SrIn5 in F-43m, neutral Sr-on-In antisite (6-fold site), 24-atom cell; DFT-PBEsol; electronic DOS in a window of about ±0.4 eV centered on the Fermi energy 0.507 states/eV per atom